First-principles data

PBE0 with 21% exact exchange run on orthorhombic Pb2SnCl6 (Pnma), share: 21 finished: PBE0 bandgap (21% HF exchange) = 4.67 eV
PBEsol, with HSE06's band energies run on hexagonal ordered Na0.5Li0.5O (P6_3/mmc), carriers: electrons finished: electron mobility μ_e along the most favorable axis, from full electron–phonon matrix elements = 66 cm²/Vs, in-plane (basal) mobility of electrons in a uniaxial crystal = 37 cm²/Vs, electron mobility μ_n parallel to c (tetragonal, trigonal or hexagonal symmetry) = 66 cm²/Vs, electron weighted mobility μ_w (mobility × DOS mass^(3/2)) = 24 cm²/Vs, electron momentum relaxation time = 16 fs, fraction of the electron resistivity due to acoustic-phonon scattering = 0.0 %